DFT results

Calculations on Zr6C (space group #162) with PBEsol yield an elastic modulus C33 of 173.0 GPa, an elastic modulus C44 of 42.03 GPa, a Poisson's ratio from the Hill-averaged bulk and shear moduli of 0.305, a polycrystalline P-wave velocity of 5.127 km s⁻¹, a polycrystalline transverse sound velocity of 2.715 km s⁻¹ and a Debye temperature from elastic constants of 330.4 K. Calculations on C7H6FN3O4S2 (space group P1) with HSE06+D3 yield a maximum first-shell N–neighbour separation r_max of 1.295 angstrom. With LDA, we obtain for KLiTlSb (space group #160) an E_form of -0.40 eV per atom. Calculations on Sc2Al2B3N7 (space group Imm2) (on the lattice of Ga2Al2B3N7) with TASK yield an electron band mass of 0.49 m_0. Calculations on Mn2Ir3Zn (space group #123) with MACE-MPA-0 (machine-learned potential) (remark: not the ground state) yield a volume of 13.8 Å³/atom. With r2SCAN+SOC, we obtain for Cs2TiWN4 (space group #82) (remark: doubtful) a directional harmonic mean hole mass ⟨1/m_h*⟩⁻¹ of 0.599 m_0. With PET-OMat-S (machine-learned potential), we obtain for NiCoSn4 (space group I422) (remark: without LO-TO splitting) a maximum zone-center phonon frequency (no LO-TO splitting) of 194 cm-1. Calculations on C3S2 (space group Cmce) with GAM yield a theoretical band-gap energy of 2.18 eV. Calculations on Sn3Cd2S5 (space group #160) with rev-vdW-DF2 yield an E_form of -0.57 eV per atom. Calculations on In5GaSb5As (space group #156) (+0.75% isotropic strain within the (0001) plane) with r2SCAN yield an a of 4.572 angstrom, a unit-cell parameter c of 22.16 angstrom, a density ρ of 5.495 g/cm3, a mean nearest-neighbour (NN) spacing of 2.753 angstrom, a shortest bond length from As to its first coordination sphere of 2.649 angstrom and a maximum first-shell As–neighbour separation r_max of 2.747 angstrom. With PET-OMAD-S (machine-learned potential), we obtain for Al8N4AsP3 (space group #8) (uniaxial strain ε = +1.5% along [010]) a volume of 14.9 Å³/atom. With PET-OMAD-S (machine-learned potential), we obtain for Zr8Zn4InGa3 (space group #71) (-4.5% isotropic strain within the (010) plane) a volume of 17.6 Å³/atom.